| compound | symmetry | theory | remark | enthalpy of formation [eV atom⁻¹] |
|---|---|---|---|---|
| Cu3Nb2O8 | P-1 | DFT-r2SCAN | not the ground state | -1.88 |